trigonal Ag1 Ga2 Pd2 Y1 [P-3m1, trigonal]
functional: r2SCAN+SOC
V/N: 17.9 Å³ per atom

rhombohedral Cd1 Se3 Te1 Zn3 [R3m, rhombohedral]
functional: SevenNet-l3i5 (machine-learned potential)
remark: without LO-TO splitting
highest-frequency Γ mode without LO–TO splitting: 190 cm^-1